First-principles data

| formula | system | functional | remark | initial-state chemical shift of the O 1s binding energy from its mean in the defect-free film [eV] | initial-state ΔBE(O 1s) vs. the same atom without the defect [eV] |
|---|---|---|---|---|---|
| amorphous InGaZnO4 (cooled at 270 K/ps) | O atom (bonded to 1 In and 2 Ga; 3.91 Å from the defect) at an O vacancy holding one H (charge +1; as H on metal; the missing O was bonded to 2 In and 1 Ga; nearest metals Ga at 1.5 Å, In at 2.2 Å, In at 2.7 Å, Ga at 3.5 Å and Ga at 3.6 Å) | r²SCAN | not checked against measurements; a learned potential made the glass; without the cell's charged background, about 0.2 eV higher per unit of positive charge; with the core hole its sign may differ | 0.73 | -0.19 |